Q: What does CAM-B3LYP give for CoPSe (P213) (on the lattice of CoPS)?
A: The computed direct gap E_g,dir is 4.900 eV.

Q: What does WC give for MgCd6ZnS8 (magnesium cadmium zinc sulfide) (No. 111) (pressurized to 1 GPa)?
A: The computed direct gap E_g,dir is 1.308 eV.

Task: estimate the DD-RSH-CAM result for barium stannate (BaSnO3) (No. 148) (pressurized to 10 GPa).
Answer: computed direct gap E_g,dir 6.544 eV
When BaSnO3 (Pm-3m) at ambient pressure is measured, the smallest direct gap is 3.5 eV (single crystal, onset of direct absorption, approximate, ellipsometry).

Q: What does HSE06+D3(BJ) give for InGaAlSe3 (indium gallium aluminum selenide) (No. 8) (lattice parameters set to InGaAlTe3 values)?
A: The computed direct gap E_g,dir is 1.549 eV.

Task: estimate the ωB97X result for C2H12B2N2 (No. 14) (pressurized to 4 GPa).
Answer: computed direct gap E_g,dir 13.08 eV

Q: What does GW (G0W0 from r²SCAN) give for 10H-zinc sulfide (No. 186) ([11-20], [1-100] shear strain component = +0.75%) (remark: doubtful: the k-mesh, or the interpolation on it, may be too coarse)?
A: The computed direct gap E_g,dir is 3.559 eV.
As measured, unstrained ZnS (zincblende, F-43m) has a band gap of 3.7 eV (300 K).

Q: What does GW (G0W0 from r²SCAN) give for ZrTeSe4 (No. 12)?
A: The computed direct gap E_g,dir is 1.032 eV.

Q: What does DD-RSH-CAM give for C13H16Ru (P-1)?
A: The computed direct gap E_g,dir is 5.624 eV.

Task: estimate the r²SCANh result for Cu4Sb4Se3STe4 (Pm) (-2% biaxial strain in the (001) plane).
Answer: computed direct gap E_g,dir 1.079 eV

Q: What does r²SCAN give for iron tetraphosphide (FeP4) (No. 20)?
A: The computed direct gap E_g,dir is 1.347 eV.
Experiment gives FeP4 (monoclinic, P21/c) a band gap of 0.32 eV (300 K, thermal gap, twice the resistivity activation energy, resistivity vs temperature).

Q: What does optB88-vdW give for Ba2ScBiPb2O9 (No. 65)?
A: The computed direct gap E_g,dir is 1.128 eV.

Task: estimate the DD-RSH-CAM result for Ga2AsPO6 (No. 160).
Answer: computed direct gap E_g,dir 5.449 eV